DFT results

According to PBEsol, the Mo vacancy at the Si-terminated MoSi₂(112) surface (C11b structure) (terminating atoms displaced, lowest energy found at the periodicity of the truncated bulk) (remark: the same calculation in r2SCAN missed its lab check on pure metals' adatoms; its lowest form is Si vacancy plus Mo vacancy plus Si adatom; a lower path may exist; a lower form of the defect may exist; may depend on the cell's size; this form of the face wouldn't be stable in equilibrium; may not be converged with the cell's size) has a sum of formation and migration energies for diffusion across [11-1], stoichiometric composition at 300 °C of 5.76 eV.